formula & system & method & remark & result \\
\hline
W:HfO$_2$, monoclinic P21/c, with W on 12.5% and compensating vacancies on 6.25% of the cation sites & fully relaxed, single Hf$_{26}$W$_4$O$_{64}$ SQS & LDA & - & mean static relative permittivity at constant strain 18.4; smallest principal component of the clamped static dielectric tensor 15.7; intermediate principal clamped static permittivity ε^S 18.5; largest principal low-frequency dielectric constant, clamped (fixed strain) 20.8 \\
one Mo atom on free-standing single-layer h-BN with one missing B atom, under 6% biaxial tensile strain & at its final position after adsorption & r²SCAN+rVV10 & this method missed its lab check & vertical distance from the sheet midplane 0.83 Å \\